Simulation summary

r2SCAN+U predicts that SrNi₂(PO₄)₂ (space group R3̄, #148) has a modulus of rigidity (G) of 54.6 GPa, a modulus of elasticity of 134 GPa, a Poisson ratio of 0.23, a density of 4.50 g cm⁻³, an inverse volume compressibility of 69.6 GPa and an A^U of 1.1. r2SCAN gives strontium yttrium oxide (space group Fd3̄m, #227) an n-type DOS effective mass of 0.47 m₀, a conduction band effective density of states Nc at room temperature of 8.1e+18 per cm³, a ΔE to next CB of 0.32 eV, a hole effective mass of 1.7 m₀, a valence band DOS mass of 6.3 m₀ and a 300 K effective density of valence-band states NV of 4e+20 per cm³. r2SCAN gives Sr₂IrAuAl₄ (space group Amm2, #38) a bulk modulus K of 60 GPa. r2SCAN predicts that SrAg₂O₄ (space group I4₁/a, #88) has an n-type DOS effective mass of 4.3 m₀, a conduction band effective density of states Nc at room temperature of 2.2e+20 per cm³, a ΔE to next CB of 0.57 eV, a hole effective mass of 4.6 m₀, a valence band DOS mass of 15 m₀ and a 300 K effective density of valence-band states NV of 1.5e+21 per cm³. r2SCAN predicts that Ca₃MgIn₃ (space group C2/m, #12) has a mean Ca Bader volume of 17.1 Å³, a mean Mg Bader volume of 10.8 Å³ and a mean In Bader volume of 48.9 Å³. r2SCAN+rVV10 gives TaAsPCl₁₃ (space group Cmc2₁, #36) a c-axis electron effective mass of 7.7 m₀. r2SCAN predicts that ordered Mg₂In₀.₅Ga₂.₅ (space group P4/mmm, #123) has a 450 nm reflectance of 86 %, a 550 nm reflectance of 83 %, a 633 nm reflectance of 85 % and a 650 nm reflectance of 86 %. r2SCAN gives Ba₃Sr₂InAl₅ (space group P6̄m2, #187) a magnetic moment per atom of 0.00 Bohr magnetons per atom. HSE06 predicts that LaAuTeS (space group Pbcm, #57) has a calculated minimum direct band gap of 1.35 eV, a calculated band gap including spin-orbit coupling of 1.05 eV and a calculated smallest same-k valence-to-conduction gap with SOC of 1.26 eV. r2SCAN+rVV10 predicts that C12H19NO6 (space group P21) has a number of electrons in occupied 2p states per C atom of 2.6, an occupied C 2p band centre relative to the VBM of -5.46 eV, a number of electrons in occupied 1s states per H atom of 0.6, an occupied H 1s band centre relative to the VBM of -5.73 eV, a number of electrons in occupied 2p states per O atom of 4.5 and an occupied O 2p band centre relative to the VBM of -4.37 eV. r2SCAN+rVV10 gives Cs2SnTe2Se (space group C2/m) an atomic volume of 44.2 Å³ per atom. r2SCAN gives Ni10Sn5P3 (space group P-1) (remark: metallic, and in good metals electrons carry most of the heat) a K/μ of 2.29, a P-wave velocity VP of 5.23 km/s, a shear sound velocity of 2.75 km/s, a Debye-averaged speed of sound of 3.07 km/s, a θ_Debye of 377 K and a lower limit of lattice thermal conductivity of 1.0 W/m·K. r2SCAN gives Zn2Ge3O8 (space group C2/m) an EFG Vzz (Zn) of 1.84 ×10²¹ V/m², a zinc electric field gradient (EFG) asymmetry parameter of 0.55, a Zn NQCC (absolute value) of 5.42 MHz and a highest-frequency Zn NQR line of 1.55 MHz. r2SCAN+U+rVV10 gives GaTiSnCl₆ (space group C2, #5) a hole mass mh at 21 degrees from [101] of 1.6 m₀, a hole effective mass along the b axis of 2.0 m₀ and a hole mass mh at 10 degrees from [101̄] of 3.8 m₀. r2SCAN gives the Mössbauer signal from 193Ir nuclei in Sc₆Ru₅Ir (space group Immm, #71) an iridium isomer shift referenced to metallic iridium of 1.36 mm/s. r2SCAN predicts that Pd₂Zn₁₃ (space group C2/m, #12) has a D(EF) of 0.21 per eV per atom.